Simulation summary

ordered Hg₀.₄Zn₀.₆S₀.₆Se₀.₄ [No. 160] by GGA-PBEsol -> elastic stiffness constant C44 19.64 GPa, VRH Poisson's ratio 0.341, isotropic aggregate VP 3.878 km/s, shear sound speed (polycrystalline) 1.905 km/s, elastic Debye temperature θD 224.7 K
ordered Ga₀.₂Al₀.₈N [No. 160] by PET-OMat-S (machine-learned potential) -> elastic stiffness constant C44 104.2 GPa, VRH Poisson's ratio 0.234, hardness (Vickers, empirical estimate) 18.21 GPa, isotropic aggregate VP 9.579 km/s, shear sound speed (polycrystalline) 5.647 km/s, elastic Debye temperature θD 840.9 K